Calculated properties

Within r2SCAN, Fe_Hf in monoclinic hafnium dioxide in P21/c, #14 (q = -2, 4 unpaired spins) is found to have an interatomic distance r(Fe–O) to the 4th closest O atom of 2.21 angstrom, a Fe–O stretching force constant for the 4th nearest O atom of 0.5 eV/Å², an interatomic distance r(Fe–O) to the 5th closest O atom of 2.30 angstrom, a Fe–O stretching force constant for the 5th nearest O atom of -0.4 eV/Å², an interatomic distance r(Fe–O) to the 6th closest O atom of 2.30 angstrom and a Fe–O stretching force constant for the 6th nearest O atom of -0.3 eV/Å².